Cd₂Hg₂S₃Se (space group Pm, monoclinic), -1.5% biaxial strain parallel to (010) / PBEsol0 / theoretical E_gap: 1.52 eV
Cs₂SCl₄Br₂ (space group I4/mmm, tetragonal) / HSE06 / theoretical E_gap: 2.74 eV